Relaxed structures from a DFT study of interstitial K at the perfect 60° dislocation in Si (Fd-3m)

They can include metastable forms and reference structures, such as a clean host or a free molecule. Learned potentials proposed many of the starting structures, and made any amorphous part.

The defect in the dipole's cell (KSi576, net moment 1 μB), relaxed in r2SCAN:
577
Lattice="18.2425 -18.9558 -1.0481 21.6862 18.9558 0.6063 0 0 15.3992" pbc="T T T"
Si 23.742 -0.42 -0.247
Si 22.079 -3.566 -0.051
Si 17.613 -2.762 -0.068
Si 19.85 -16.199 0.026
Si 22.126 -15.403 0.033
Si 20.042 -6.718 0.049
Si 22.249 -5.928 0.04
Si 15.464 -3.6 0.006
Si 24.281 -2.747 -0.044
Si 15.592 -15.355 0.103
Si 22.283 -13.039 0.079
Si 24.549 -12.283 0.114
Si 17.887 -12.219 0.104
Si 17.906 -9.869 0.116
Si 24.579 -9.896 0.107
Si 20.113 -9.076 0.086
Si 26.788 -6.706 0.108
Si 15.633 -5.953 0.09
Si 28.949 -3.451 0.098
Si 11.288 -3.184 0.148
Si 15.689 -13.024 0.158
Si 13.541 -9.159 0.185
Si 26.826 -9.112 0.161
Si 13.492 -6.84 0.152
Si 29.02 -5.853 0.164
Si 11.341 -9.897 0.348
Si 10.883 -0.936 0.335
Si 31.26 -2.717 0.359
Si 9.121 -6.146 0.489
Si 31.004 -0.366 0.524
Si 38.822 -0.424 0.539
Si 6.909 -6.797 0.609
Si 9.132 -3.86 0.596
Si 28.886 0.739 0.567
Si 4.976 -2.75 0.765
Si 35.073 2.895 0.8
Si 34.523 0.637 0.867
Si 30.867 3.747 0.876
Si 33.042 6.748 0.894
Si 5.43 -0.414 0.981
Si 7.703 0.309 1.045
Si 1.162 0.419 0.987
Si 30.838 6.053 1
Si 8.404 2.617 1.139
Si 28.603 9.85 1.139
Si 28.745 2.976 1.245
Si 10.84 3.288 1.34
Si 10.842 5.741 1.293
Si 26.455 6.793 1.318
Si 13.082 9.058 1.306
Si 26.405 9.116 1.303
Si 24.466 3.573 1.431
Si 17.674 5.914 1.421
Si 24.305 5.928 1.372
Si 13.092 6.633 1.352
Si 19.886 6.711 1.418
Si 19.831 9.076 1.398
Si 15.333 9.865 1.368
Si 22.043 9.877 1.372
Si 22.085 12.237 1.402
Si 15.376 12.262 1.366
Si 17.647 13.03 1.423
Si 24.292 13.063 1.355
Si 24.441 15.417 1.431
Si 15.618 2.725 1.484
Si 22.31 2.748 1.512
Si 17.826 3.548 1.497
Si 17.815 15.399 1.484
Si 20.104 16.195 1.493
Si 27.074 -0.352 1.562
Si 13.964 -0.46 1.671
Si 20.521 -0.413 1.705
Si 16.102 0.387 1.652
Si 22.697 0.404 1.695
Si 18.743 -3.564 1.874
Si 25.487 -3.522 1.928
Si 14.364 -2.81 1.927
Si 20.925 -2.758 1.854
Si 16.59 -16.221 2.005
Si 18.812 -15.387 1.973
Si 18.96 -13.028 2.019
Si 21.191 -12.233 2.008
Si 21.224 -9.868 2.012
Si 16.814 -9.078 2.048
Si 23.457 -9.085 2.023
Si 16.738 -6.731 2.018
Si 23.401 -6.709 1.981
Si 18.92 -5.92 1.967
Si 25.631 -5.903 2.012
Si 27.716 -2.654 1.955
Si 14.631 -12.221 2.096
Si 14.632 -9.895 2.112
Si 27.97 -9.928 2.106
Si 30.215 -6.627 2.117
Si 12.428 -6.195 2.13
Si 12.352 -3.913 2.052
Si 32.418 0.648 2.069
Si 32.501 -5.858 2.224
Si 32.604 -3.457 2.242
Si 10.239 -9.174 2.311
Si 10.222 -6.872 2.373
Si 34.981 -2.72 2.357
Si 37.897 0.391 2.514
Si 5.857 -5.971 2.556
Si 8.111 -2.953 2.555
Si 35.676 -0.424 2.555
Si 5.924 -3.642 2.658
Si 31.926 2.892 2.716
Si 34.07 3.724 2.741
Si 10.836 -0.903 2.779
Si 34.108 6.028 2.819
Si 2.196 -0.396 2.919
Si 8.559 -0.671 2.966
Si 4.479 0.407 2.951
Si 4.968 2.742 3.008
Si 29.742 6.791 2.957
Si 29.705 9.102 3.031
Si 7.308 3.464 3.067
Si 7.426 5.854 3.097
Si 27.591 5.967 3.19
Si 9.711 6.596 3.196
Si 11.957 9.897 3.214
Si 25.311 9.924 3.217
Si 12.145 2.623 3.318
Si 27.707 3.613 3.278
Si 14.283 5.876 3.297
Si 21.007 5.917 3.346
Si 16.515 6.695 3.333
Si 23.195 6.722 3.297
Si 16.474 9.076 3.301
Si 23.136 9.078 3.286
Si 18.712 9.865 3.322
Si 18.759 12.234 3.343
Si 25.337 12.253 3.263
Si 20.999 13.033 3.338
Si 18.989 2.75 3.442
Si 25.575 2.782 3.364
Si 14.391 3.493 3.373
Si 21.174 3.558 3.419
Si 21.174 15.393 3.407
Si 23.417 16.225 3.384
K 29.52 0.152 3.469
Si 12.679 0.303 3.499
Si 17.209 -0.423 3.619
Si 23.919 -0.403 3.635
Si 19.371 0.402 3.602
Si 26.092 0.47 3.587
Si 22.084 -3.557 3.805
Si 17.623 -2.765 3.79
Si 24.296 -2.748 3.823
Si 19.867 -16.191 3.889
Si 15.554 -15.406 3.944
Si 22.136 -15.387 3.89
Si 22.294 -13.023 3.932
Si 20.111 -9.078 3.937
Si 20.044 -6.716 3.898
Si 15.635 -5.952 3.948
Si 22.254 -5.922 3.893
Si 15.477 -3.6 3.853
Si 11.207 -3.004 3.861
Si 15.677 -13.056 3.999
Si 24.561 -12.261 3.964
Si 17.88 -12.236 3.956
Si 17.903 -9.879 3.967
Si 24.598 -9.87 3.957
Si 26.852 -9.073 4.011
Si 26.833 -6.647 3.959
Si 29.089 -5.764 4.015
Si 29.078 -3.306 3.958
Si 13.549 -9.177 4.069
Si 13.507 -6.868 4.059
Si 11.338 -9.889 4.217
Si 31.578 -2.623 4.195
Si 32.478 -0.344 4.241
Si 9.127 -6.102 4.325
Si 6.915 -6.771 4.447
Si 9.12 -3.802 4.419
Si 38.878 -0.437 4.434
Si 34.715 0.411 4.507
Si 5 -2.75 4.632
Si 35.027 2.769 4.611
Si 30.876 3.719 4.726
Si 30.837 6.035 4.833
Si 33.033 6.763 4.769
Si 5.532 -0.425 4.874
Si 1.18 0.426 4.858
Si 7.874 0.289 4.984
Si 8.438 2.624 5
Si 28.605 9.872 4.976
Si 10.849 5.746 5.148
Si 26.453 6.809 5.082
Si 26.404 9.131 5.104
Si 10.856 3.297 5.199
Si 24.307 5.935 5.211
Si 13.097 6.635 5.203
Si 13.086 9.06 5.158
Si 19.829 9.076 5.246
Si 15.335 9.872 5.214
Si 22.043 9.878 5.219
Si 15.378 12.269 5.212
Si 24.295 13.066 5.21
Si 15.604 2.726 5.33
Si 28.765 2.962 5.288
Si 17.819 3.544 5.345
Si 24.458 3.58 5.281
Si 17.669 5.912 5.27
Si 19.882 6.71 5.267
Si 22.085 12.239 5.252
Si 17.65 13.028 5.27
Si 17.818 15.395 5.328
Si 24.456 15.42 5.293
Si 20.106 16.193 5.343
Si 22.305 2.754 5.351
Si 13.828 -0.503 5.493
Si 20.544 -0.412 5.53
Si 15.993 0.377 5.484
Si 22.712 0.41 5.507
Si 18.746 -3.57 5.728
Si 20.926 -2.759 5.707
Si 27.244 -0.311 5.663
Si 18.803 -15.39 5.826
Si 23.413 -6.701 5.831
Si 18.924 -5.927 5.819
Si 12.279 -3.738 5.815
Si 25.529 -3.507 5.774
Si 14.365 -2.81 5.763
Si 27.78 -2.637 5.838
Si 16.575 -16.224 5.857
Si 18.959 -13.032 5.873
Si 14.622 -12.268 5.944
Si 21.192 -12.232 5.861
Si 21.228 -9.865 5.863
Si 16.809 -9.09 5.898
Si 23.463 -9.079 5.874
Si 16.742 -6.737 5.868
Si 12.378 -6.062 5.947
Si 25.648 -5.889 5.865
Si 14.638 -9.944 5.969
Si 27.977 -9.915 5.956
Si 30.229 -6.61 5.975
Si 32.516 -5.869 6.09
Si 32.662 -3.481 6.144
Si 10.239 -9.138 6.16
Si 10.211 -6.837 6.216
Si 35.008 -2.753 6.231
Si 31.47 0.655 6.169
Si 5.872 -5.967 6.411
Si 8.168 -2.954 6.429
Si 35.633 -0.448 6.424
Si 37.868 0.389 6.374
Si 29.147 0.865 6.435
Si 5.963 -3.634 6.524
Si 31.869 2.932 6.628
Si 34.055 3.63 6.567
Si 34.102 5.956 6.652
Si 2.194 -0.399 6.769
Si 4.451 0.419 6.771
Si 29.733 6.818 6.788
Si 8.751 -0.729 6.927
Si 4.974 2.748 6.855
Si 7.312 3.482 6.91
Si 7.43 5.869 6.943
Si 29.709 9.125 6.865
Si 27.521 6.16 7.025
Si 9.714 6.608 7.044
Si 27.591 3.876 7.08
Si 14.281 5.869 7.149
Si 23.199 6.73 7.142
Si 16.473 9.073 7.149
Si 23.138 9.085 7.135
Si 11.962 9.909 7.061
Si 25.325 9.903 7.058
Si 25.35 12.243 7.109
Si 12.148 2.592 7.178
Si 25.563 2.803 7.213
Si 14.388 3.484 7.227
Si 21.011 5.921 7.194
Si 16.512 6.692 7.182
Si 18.71 9.862 7.172
Si 18.756 12.23 7.193
Si 20.996 13.027 7.189
Si 23.404 16.226 7.231
Si 18.987 2.752 7.287
Si 21.172 3.56 7.265
Si 21.167 15.385 7.258
Si 17.202 -0.419 7.426
Si 12.737 0.277 7.422
Si 19.375 0.403 7.42
Si 23.811 -0.403 7.476
Si 25.947 0.458 7.465
Si 22.093 -3.559 7.65
Si 17.61 -2.76 7.63
Si 19.863 -16.198 7.74
Si 22.137 -15.396 7.742
Si 20.044 -6.72 7.749
Si 22.255 -5.923 7.741
Si 15.463 -3.597 7.706
Si 24.302 -2.739 7.661
Si 15.526 -15.426 7.796
Si 22.295 -13.029 7.784
Si 24.562 -12.266 7.816
Si 17.866 -12.244 7.804
Si 17.898 -9.886 7.816
Si 24.6 -9.873 7.808
Si 20.108 -9.082 7.786
Si 26.839 -6.648 7.811
Si 15.633 -5.948 7.79
Si 29.096 -3.308 7.818
Si 11.284 -3.179 7.847
Si 15.664 -13.076 7.855
Si 13.544 -9.149 7.885
Si 26.852 -9.073 7.862
Si 13.493 -6.832 7.851
Si 29.091 -5.761 7.873
Si 10.877 -0.931 8.034
Si 11.345 -9.879 8.051
Si 31.538 -2.631 8.05
Si 32.276 -0.333 8.122
Si 9.118 -6.14 8.191
Si 6.908 -6.797 8.303
Si 9.129 -3.855 8.296
Si 38.863 -0.438 8.293
Si 34.548 0.403 8.3
Si 4.97 -2.753 8.471
Si 34.995 2.737 8.463
Si 30.825 3.837 8.576
Si 33.043 6.771 8.593
Si 5.424 -0.416 8.697
Si 1.187 0.416 8.722
Si 30.828 6.123 8.689
Si 7.698 0.309 8.754
Si 8.405 2.616 8.841
Si 28.602 9.85 8.831
Si 29.073 0.901 8.863
Si 28.664 3.157 8.978
Si 10.841 3.288 9.041
Si 10.844 5.742 8.993
Si 26.431 6.837 8.984
Si 13.085 9.059 9.006
Si 26.392 9.147 8.983
Si 24.445 3.588 9.13
Si 17.673 5.921 9.119
Si 24.293 5.941 9.067
Si 13.093 6.633 9.051
Si 19.885 6.718 9.116
Si 19.828 9.084 9.1
Si 15.339 9.86 9.069
Si 22.043 9.881 9.071
Si 22.079 12.241 9.107
Si 15.386 12.25 9.072
Si 17.656 13.014 9.13
Si 24.291 13.059 9.054
Si 24.434 15.414 9.138
Si 15.618 2.727 9.181
Si 22.294 2.754 9.204
Si 17.825 3.554 9.194
Si 17.834 15.376 9.201
Si 20.114 16.189 9.205
Si 16.099 0.389 9.345
Si 13.962 -0.458 9.367
Si 20.501 -0.416 9.388
Si 27.178 -0.305 9.388
Si 22.668 0.407 9.374
Si 20.919 -2.76 9.548
Si 18.738 -3.57 9.569
Si 25.526 -3.502 9.619
Si 14.363 -2.807 9.625
Si 16.556 -16.24 9.7
Si 18.786 -15.396 9.669
Si 18.949 -13.037 9.718
Si 21.184 -12.235 9.707
Si 21.224 -9.869 9.71
Si 16.799 -9.097 9.744
Si 23.459 -9.08 9.721
Si 16.73 -6.744 9.714
Si 23.412 -6.701 9.678
Si 18.913 -5.929 9.664
Si 25.645 -5.886 9.709
Si 27.768 -2.618 9.666
Si 14.595 -12.261 9.784
Si 14.617 -9.925 9.806
Si 27.974 -9.925 9.805
Si 30.222 -6.628 9.823
Si 12.428 -6.189 9.829
Si 12.351 -3.908 9.75
Si 32.508 -5.887 9.94
Si 31.21 0.699 9.948
Si 10.239 -9.164 10.013
Si 32.632 -3.506 9.982
Si 10.223 -6.864 10.073
Si 34.972 -2.761 10.077
Si 35.515 -0.44 10.229
Si 37.781 0.383 10.206
Si 5.86 -5.978 10.257
Si 8.111 -2.953 10.256
Si 5.926 -3.648 10.358
Si 31.781 2.927 10.443
Si 33.985 3.615 10.393
Si 10.838 -0.901 10.479
Si 34.075 5.946 10.49
Si 8.562 -0.672 10.669
Si 2.182 -0.401 10.658
Si 4.471 0.405 10.671
Si 4.97 2.74 10.714
Si 29.73 6.816 10.666
Si 29.703 9.12 10.733
Si 7.309 3.464 10.77
Si 7.429 5.855 10.797
Si 27.603 3.788 10.947
Si 27.538 6.095 10.889
Si 9.713 6.597 10.895
Si 11.959 9.897 10.911
Si 25.311 9.924 10.921
Si 12.148 2.623 11.018
Si 14.286 5.876 10.996
Si 21.004 5.922 11.046
Si 16.518 6.697 11.037
Si 23.191 6.73 10.997
Si 16.475 9.079 11.009
Si 23.133 9.083 10.988
Si 18.712 9.869 11.033
Si 25.337 12.252 10.965
Si 18.985 2.753 11.14
Si 25.544 2.797 11.062
Si 14.394 3.493 11.073
Si 21.169 3.563 11.118
Si 18.753 12.241 11.064
Si 20.996 13.034 11.05
Si 21.161 15.395 11.131
Si 23.409 16.22 11.098
Si 12.683 0.304 11.199
Si 17.199 -0.424 11.312
Si 23.847 -0.404 11.309
Si 19.357 0.403 11.29
Si 25.998 0.465 11.259
Si 15.475 -3.602 11.549
Si 22.079 -3.562 11.493
Si 17.62 -2.766 11.485
Si 24.288 -2.746 11.503
Si 19.841 -16.199 11.585
Si 15.497 -15.432 11.627
Si 22.119 -15.394 11.586
Si 22.284 -13.03 11.629
Si 17.856 -12.251 11.649
Si 20.101 -9.087 11.632
Si 20.037 -6.724 11.593
Si 15.634 -5.955 11.644
Si 22.247 -5.928 11.586
Si 29.058 -3.33 11.647
Si 11.209 -3.002 11.562
Si 15.649 -13.078 11.689
Si 24.553 -12.268 11.661
Si 17.891 -9.892 11.662
Si 24.592 -9.878 11.653
Si 26.845 -9.082 11.708
Si 26.825 -6.66 11.656
Si 29.074 -5.777 11.713
Si 13.549 -9.18 11.763
Si 13.507 -6.871 11.755
Si 11.344 -9.901 11.906
Si 31.479 -2.66 11.875
Si 32.08 -0.343 11.888
Si 9.129 -6.101 12.027
Si 9.124 -3.802 12.119
Si 34.4 0.409 12.112
Si 6.919 -6.773 12.153
Si 38.736 -0.414 12.161
Si 5.005 -2.755 12.333
Si 34.954 2.731 12.286
Si 33.036 6.747 12.448
Si 30.834 3.773 12.451
Si 5.542 -0.43 12.577
Si 1.093 0.424 12.571
Si 30.828 6.073 12.553
Si 7.88 0.287 12.686
Si 8.441 2.623 12.7
Si 28.607 9.87 12.689
Si 10.85 5.744 12.846
Si 26.437 6.839 12.822
Si 26.398 9.152 12.826
Si 28.674 3.107 12.871
Si 10.858 3.295 12.898
Si 24.298 5.944 12.916
Si 13.098 6.632 12.902
Si 13.085 9.055 12.856
Si 15.333 9.871 12.928
Si 22.045 9.876 12.925
Si 15.367 12.27 12.938
Si 24.3 13.056 12.918
Si 15.607 2.725 13.031
Si 17.821 3.543 13.048
Si 24.448 3.592 12.985
Si 17.671 5.91 12.973
Si 19.885 6.708 12.972
Si 19.831 9.073 12.952
Si 22.088 12.236 12.957
Si 17.636 13.043 12.995
Si 24.461 15.411 12.997
Si 22.296 2.757 13.053
Si 17.776 15.42 13.08
Si 20.069 16.2 13.067
Si 13.832 -0.504 13.194
Si 20.509 -0.418 13.221
Si 27.104 -0.384 13.206
Si 15.997 0.376 13.186
Si 22.662 0.408 13.19
Si 18.742 -3.575 13.424
Si 20.921 -2.762 13.399
Si 16.529 -16.225 13.545
Si 18.773 -15.4 13.515
Si 23.394 -6.717 13.525
Si 18.92 -5.932 13.516
Si 12.281 -3.742 13.514
Si 25.488 -3.532 13.462
Si 14.367 -2.813 13.463
Si 27.724 -2.681 13.499
Si 18.941 -13.039 13.565
Si 14.607 -12.283 13.639
Si 21.178 -12.242 13.555
Si 21.216 -9.876 13.558
Si 16.802 -9.097 13.595
Si 23.45 -9.094 13.569
Si 16.737 -6.743 13.565
Si 12.381 -6.067 13.645
Si 25.623 -5.913 13.557
Si 28.932 0.934 13.619
Si 14.63 -9.956 13.664
Si 27.967 -9.928 13.653
Si 30.204 -6.637 13.669
Si 32.477 -5.852 13.805
Si 31.229 0.621 13.829
Si 10.243 -9.151 13.854
Si 10.214 -6.847 13.913
Si 32.544 -3.446 13.864
Si 34.894 -2.708 13.972
Si 5.876 -5.969 14.114
Si 8.174 -2.955 14.129
Si 37.646 0.409 14.098
Si 5.971 -3.636 14.224
Si 35.268 -0.35 14.166
Si 31.835 2.861 14.309
Si 34.027 3.595 14.262
Si 34.083 5.929 14.341
Si 2.177 -0.397 14.448
Si 4.441 0.416 14.457
Si 4.967 2.745 14.547
Si 29.735 6.81 14.518
Si 8.762 -0.731 14.625
Si 7.308 3.478 14.605
Si 7.424 5.862 14.64
Si 29.711 9.118 14.581
Si 27.525 6.137 14.748
Si 9.71 6.599 14.741
Si 27.611 3.847 14.808
Si 14.281 5.868 14.85
Si 23.141 9.081 14.841
Si 11.955 9.892 14.758
Si 25.329 9.899 14.784
Si 25.356 12.238 14.822
Si 12.149 2.591 14.878
Si 25.567 2.791 14.902
Si 14.389 3.482 14.928
Si 21.014 5.916 14.899
Si 16.513 6.689 14.885
Si 23.201 6.727 14.852
Si 16.473 9.07 14.854
Si 18.71 9.861 14.875
Si 18.756 12.231 14.899
Si 20.996 13.027 14.89
Si 23.404 16.224 14.927
Si 18.99 2.749 14.992
Si 21.176 3.555 14.973
Si 21.165 15.387 14.956
Si 17.206 -0.42 15.134
Si 12.742 0.275 15.124
Si 19.38 0.4 15.131
Si 25.864 0.422 15.05
